Simulation summary

formula; symmetry; system; method; remark; result
full-Heusler Fe2TiGe; Fm-3m; -; DFT-HSE06; -; calculated Eg 1.78 eV
orthorhombic WVO4; Pmn2_1; superlattice with a 2 + 2 repeat; DFT-PBEsol; doubtful; formation enthalpy -2.10 eV/atom
WFe3; Cmcm; -; PET-OMat-S (machine-learned potential); -; θD from elastic constants 349.8 K
rhombohedral WV3Zr2; R-3m; -; r²SCAN+rVV10; -; density of electronic states g(E) within roughly 0.4 eV on either side of the Fermi level 1.355 states/eV per atom
MoWNi6; P4/mmm; 1 + 1 superlattice; OFR2; -; average volume per atom 11.7 Å³ per atom
SrPd2GaSi; P4/nmm; -; DFT-r2SCAN; -; average volume per atom 19.2 Å³ per atom
orthorhombic ZrGeO4; Cmmm; -; TASK; -; calculated Eg 2.67 eV
tetragonal Cu6CrHf; P4/mmm; superlattice with a 1 + 1 repeat; rMS-RPBEl; -; formation enthalpy 0.12 eV/atom
Mn4Al2InGa; P4/mmm; 2 + 2 superlattice; PET-OMat-S (machine-learned potential); -; formation enthalpy -0.10 eV/atom
orthorhombic CuFeSr2O4; Amm2; superlattice with a 1 + 1 repeat; WC; -; "density of electronic states g(E) within roughly 0.4 eV on either side of the Fermi level 0.376 states/eV per atom; near-EF spin polarization -41.14 %; largest atomic spin magnetic moment 3.063 Bohr magnetons"
tetragonal InScN2; P-42_1m; superlattice with a 2 + 2 repeat; DFT-HSE06; -; median energy of optical excitations 7.208 eV
monoclinic Ir5Pd5Ta2; P2/c; superlattice with a 2 + 2 repeat; PET-OMAD-S (machine-learned potential); -; formation enthalpy -0.37 eV/atom